DFT results

| crystal | symmetry | case | theory | remark | result |
|---|---|---|---|---|---|
| Mo (molybdenum) | Im3̄m | Ti on Mo's site at the 1/2⟨111⟩ screw dislocation, Burgers vector 1/2⟨111⟩, line along ⟨111⟩, one defect per 8.1 Å of line | PBEsol | the same calculation in r2SCAN missed its lab check in other metals; only the best place tried, as it's hardly bound or is repelled | defect–dislocation binding energy, positive for attraction 0.01 eV |
| SiC | P63mc | interstitial Si at the C core of the basal 30° Shockley partial, 4H polytype, Burgers vector 1/3⟨1-100⟩, line along ⟨11-20⟩, glide plane (0001), core structure: glide set, with its core atoms paired along the line, one defect per 12.3 Å of line | HSE06 on r2SCAN geometries | the same calculation in r2SCAN missed its lab check in Si; the core shifts or is rebuilt, so it depends on the defects' spacing | segregation energy from the bulk (charge state +2) to the dislocation core (charge state 0), Fermi level at mid-gap, sign chosen so that positive means attraction 5.74 eV; binding energy to the dislocation in charge state +2 (positive = attractive) 5.47 eV; binding energy to the dislocation in charge state 0 (positive = attractive) 6.93 eV |
| Si (silicon) | Fd3̄m | interstitial B at the 90° Shockley partial, Burgers vector 1/6⟨112⟩, line along ⟨110⟩, glide plane (111), core structure: glide set, with the single-period reconstruction, one defect per 15.4 Å of line | HSE06 on r2SCAN geometries | the same calculation in r2SCAN missed its lab check | segregation energy from the bulk (charge state +1) to the dislocation core (charge state 0), Fermi level at mid-gap, sign chosen so that positive means attraction 2.03 eV; binding energy to the dislocation in charge state +1 (positive = attractive) 1.61 eV; binding energy to the dislocation in charge state -1 (positive = attractive) 2.59 eV |
| GaAs (gallium arsenide) | F4̄3m | interstitial Zn at the As core of the 30° Shockley partial, Burgers vector 1/6⟨112⟩, line along ⟨110⟩, glide plane (111), core structure: glide set, with its core atoms paired along the line, one defect per 16.0 Å of line | r2SCAN | this method missed its lab check in Si | defect–dislocation interaction energy, attraction counted as positive, Fermi energy 0.1 eV above the valence band edge 1.41 eV; defect–dislocation interaction energy, attraction counted as positive, Fermi energy 0.65 eV above the valence band edge 2.31 eV |